Calculations on Hf on La's site next to interstitial H in hexagonal La2O3 (space group P-3m1) (charge -1, spin 1/2, about Cs symmetry, nucleus: La with 7 O at 2.33 to 2.76 Å, 4.07 Å from the atom with the most spin, mean of 2 alike) with PBEsol on HSE06 geometries (remark: hardly checked against measurements for such a metal; a lower, rearranged state exists; the cell is far too small for this state; the orbital term is left out, and may be large; the isotropic part lacks core polarization) yield an isotropic ¹³⁹La hyperfine coupling a of 12.1 MHz and an axial ¹³⁹La hyperfine coupling b (A∥ = a + 2b) of 0.26 MHz.